When the (100) surface of Rh$_2$Y$_2$Zn (space group C2/c) (9.5 Å thick layer) is calculated with HSE12s (remark: doubtful: it includes the strain energy of another functional's geometry), the surface energy is 1.32 J/m².

When Na substituting for Pt in CoPt3 (space group Pm-3m) (1 in 24) is calculated with hybrid DFT (HSE06) (remark: doubtful: it includes the strain energy of another functional's geometry), the substitution energy is 1.34 eV.

We ran r²SCAN+SOC on a Sn-on-Mg substitution in Mg$_2$Rh$_3$W (space group P4/mmm) (1 out of 8) and found that its substitution energy is -0.67 eV.

When a Be-on-Ga substitution (site 2 of 3) in As$_7$Ga$_6$In (space group Imm2) (1 out of 12) is calculated with DFT (r2SCAN), the substitution energy is 0.81 eV.

When MoTaW$_4$ (space group P-3m1) is calculated with hybrid DFT (HSE06), the calculated band-gap energy is 0.00 eV.

When the (100) surface of tricalcium dinitride (Ca$_3$N$_2$) (space group C2/m) (19.4 Å thick layer) is calculated with DFT (PBEsol), the E$_{vac}$ − E$_{CBM}$ is 1.99 eV.

When Co substituting for Mn in TiMnCu4In2 (space group P4/mmm) (1 in 4) is calculated with DFT (PBEsol), the D(E) averaged from about 0.4 eV below to about 0.4 eV above E$_F$ is 0.519 states/eV per atom, the spin polarisation near the Fermi level is -12.95 %, the total spin moment per cell is 14.2 μ_B and the maximum site-projected spin moment is 3.740 μ_B.

We ran DFT (PBEsol) on TiAu3Zn3 (space group R-3) and found that its formation energy is -0.21 eV/atom.

When CdHg$_4$Te$_5$ (space group I-4) is calculated with PET-MAD-S 1.6 (machine-learned potential), the elastic stiffness coefficient c$_{44}$ is 15.61 GPa and the ν$_{VRH}$ is 0.389.

When a neutral Ti antisite on the Ge site in GeNa$_2$O$_5$Ti (space group P4/nmm) (36-atom simulation cell, with respect to the elemental phases) is calculated with SevenNet-0 (machine-learned potential), the defect formation enthalpy ΔH$_f$ is -3.90 eV.

When a sheet of PoBiBr (space group P3m1) (2 layers) is calculated with MS0, the hole effective mass m$_h$* harmonically averaged over directions is 0.939 mₑ.

When Br$_6$CuPd (space group C2/m) is calculated with r²SCAN+D3(BJ), the volume per atom is 26.9 Å³/atom.